First-principles data

With r2SCAN+rVV10, we obtain for Sr3Pa2MgP6 (C2/m) a shortest Pa–P distance of 2.76 Å, a shortest Mg–P distance of 2.85 Å and a shortest Sr–P distance of 3.03 Å.

Calculations on CsGdTeS (P-6m2) with r2SCAN+rVV10 yield a m_e* of 0.60 m₀.